Simulation summary

[CCSD(T)//ωB97X-D3(BJ)] gaseous Mg(OH)(OiPr), name: hydroxo(isopropoxo)magnesium (remark: not checked against measurements): vertical ionization energy = 9.57 eV, adiabatic ionization energy = 9.08 eV, EA_adiab = 0.35 eV, VDE (anion) = 1.17 eV
[r2SCAN] low-density non-crystalline InGaZnO4 (mass density 5.24 g/cm³), O atom (bonded to 1 Ga and 2 Zn; 3.12 Å from the defect) at an O vacancy holding one H (charge -1; as H on metal; the missing O was bonded to 1 In and 2 Zn; nearest metals Zn at 1.9 Å, In at 2.4 Å, Zn at 2.8 Å, Ga at 3.2 Å and Ga at 3.4 Å) (remark: such values missed their lab check; a learned potential made the glass; metals trap two of the electrons, and in HSE06 such forms are almost never as stable as charge +1): ¹⁷O quadrupole coupling constant (C_Q) = 5.49 MHz, quadrupolar asymmetry parameter η_Q = 0.20
[r2SCAN ΔSCF on r2SCAN+rVV10 geometries] bare Ru(0001), Si atom (in ClSi; bonded to Cl, and to 3 Ru of the surface) of reacted SiH3Cl (split into ClSi (on Ru) and 3 × H (on Ru)), coverage 0.99 per nm² (remark: its lab check passed, but had no case like this; other products may be lower): binding energy E_b of the silicon 2p3/2 level with respect to the Fermi energy after calibration to one experimental line = 99.77 eV
[HSE06] interstitial oxygen near the interface between amorphous HfO2 and the underlying amorphous InGaZnO4, 1.4 Å into the amorphous InGaZnO4 from interface 1, bonded to 1 O at charge +2, bonded to 1 Ga + 3 Zn at charge -2 (remark: one site in one model; a metastable level; the glass itself may hold the carrier; includes a wider rearrangement of the stack; the defect moves or rebonds away from this site; this method missed its lab check; includes rebonding): Franck–Condon (vertical) transition level from charge -1 to -2, above E_v of a-InGaZnO4 = 3.65 eV, reorganisation energy released in charge state -2 after vertical charge transition from -1 = 1.79 eV, Franck–Condon (vertical) transition level from charge -2 to -1, above E_v of a-InGaZnO4 = 0.63 eV, reorganisation energy released in charge state -1 after vertical charge transition from -2 = 1.23 eV, mass-weighted distortion ΔQ (-1/-2) = 5.6 amu^½ Å
[rev-vdW-DF2//r2SCAN+rVV10] a-Si3N4 with coverages of 4.3 nm⁻² for F and 4.3 nm⁻² for NH, etch step (*N)3SiF + HCl(g) → (*N)2SiClF + *NH (HCl breaking the Si-N back bond), at the Si that starts bonded to F at 1.58, N at 1.73, N at 1.77 and N at 1.80 Å, whose 1.77 Å bond breaks, 1.16 nm² cell (remark: not checked against measurements; one patch of a glass that a learned potential made; one site of one small amorphous model; the surface is metastable, as it has a lower form): adsorption energy ΔE_ads of the unreacted species (more negative = more strongly bound) = -0.39 eV, relative energy of the product at the best site found (separated reactants as zero) = -1.29 eV
[r2SCAN] alpha-TeO2 (space group P41212), S on O's site: d_min(S–O), q = +4 = 1.56 Å, displacement of S from the lattice site in charge state +4 = 1.04 Å, d_min(S–Te), q = 0 = 2.34 Å, displacement of S from the lattice site in charge state 0 = 0.41 Å, d_min(S–Te), q = -2 = 2.36 Å, displacement of S from the lattice site in charge state -2 = 0.36 Å
[ωB97M-V//ωB97X-D3(BJ)] ion-pair production in the gas phase (e + MnCl(CO)4 → Mn(CO)4⁺ + Cl⁻ + e) (remark: not checked against measurements; far from the other functionals; a ground state's spin is unsure): thermochemical onset at 0 K = 6.92 eV
[r2SCAN+rVV10] Mo(110), with half a layer of O in threefold hollows (2×1), reaction Hf(NMe2)4 → C8H23HfN4* + H* (by C-H scission, on the surface's metal atoms; Hf(NMe2)4 = tetrakis(dimethylamido)hafnium), 1.12 nm² cell (remark: this method missed its lab check on barriers; a lower path may exist; crowded by its periodic images; other bonds change too): transition-state energy relative to the separated reactants = -2.55 eV